crystal & symmetry & case & method & strain averaged over the two transverse directions [%] \\
\hline
TiSiC$_{2}$ & P6$_{3}$mc, hexagonal & -4.5% [1$\bar{1}$00] uniaxial strain & PBE & 1.300 \\
KMo$_{2}$AgC$_{2}$ & P$\bar{6}$m2, hexagonal & +0.75% [0001] uniaxial strain & PBE & -0.153 \\